* Mg3Cu6AlGa2 [C2/m]: GGA-PBEsol mean Ga–neighbor distance (12 nearest neighbors) 2.724 angstrom, mean Al–neighbor distance (12 nearest neighbors) 2.734 angstrom
* Nb2Ga3Pd3 [C222]: r²SCAN mean Ga–neighbor distance (12 nearest neighbors) 2.809 angstrom
* Zn₉AlGa₂ [No. 2]: GGA-PBEsol mean Ga–neighbor distance (12 nearest neighbors) 2.784 angstrom
* Zr₆Al₂GaN₃ [No. 12]: r²SCAN mean Ga–neighbor distance (12 nearest neighbors) 3.103 angstrom, mean Al–neighbor distance (12 nearest neighbors) 3.106 angstrom